Q: What does r2SCAN ΔSCF on r2SCAN+rVV10 geometries give for a surface N atom (bonded to 2 Si, and to W of the adsorbate; 0.3 Å below the adsorbate-free surface's top heavy atom; one of 2 alike) beside the adsorbed product of the step WF5* → WF4* + F* (earlier: WF6 dissociates at its bond to F) on bare β-Si3N4(0001) (coverage 0.67 per nm²) (remark: its lab check passed, but had no case like this; the surface is metastable, as it has a lower form; the product may have lower forms)?
A: The N 1s initial-state shift vs. the substrate line is 1.07 eV.

Task: estimate the r2SCAN ΔSCF on r2SCAN+rVV10 geometries result for an N atom (in C6H18N3Zr; bonded to 2 C and Zr; accepting an H bond from N; one of 3 alike) of the adsorbed product of the step N-H* + Zr(NMe2)4 → N-Zr(NMe2)3* + HNMe2 on fully NH-covered TiN(111), with NH on the N sites that continue the bulk lattice (surface concentration Γ = 1.08 nm⁻²) (remark: its lab check passed, but had no case like this; an idealized termination; the product may have lower forms).
Answer: N 1s initial-state shift vs. the substrate line -0.84 eV

Task: estimate the r2SCAN ΔSCF on r2SCAN+rVV10 geometries result for an N atom (bonded to 2 C and Hf) of intact adsorbed HfCp(NMe2)3 on Ir(111) (clean surface) (surface concentration Γ = 0.98 nm⁻²) (remark: not checked against measurements; partly dissociated, with a bond stretched by over 18%).
Answer: initial-state part of the N 1s shift (relative to N bonded to 2 C and Hf in gaseous HfCp(NMe2)3, a mean over 3 such atoms, after adding the adsorbate-free surface's work function) 1.84 eV

Task: estimate the PBEsol ΔSCF on HSE06 geometries result for an N atom (bonded to 3 Ga at 1.84 to 1.87 Å; 2.0 Å from the defect's centre; 4.2 Å into the GaN from the interface at the Ga face (0001) of GaN) at a Ga vacancy (charge +2; spin moment 1 μB; 3.4 Å into the GaN from the interface at the Ga face (0001) of GaN) in a stack of Al2O3 on GaN(0001) (remark: atoms' shifts narrowly missed their lab check; one small model of the interface; the glass has partly ordered; includes a wider rearrangement of the stack; atoms move off their sites; not converged with the cell's size).
Answer: initial-state part of the defect-induced N 1s BE shift (same atom, with vs. without the defect) -1.02 eV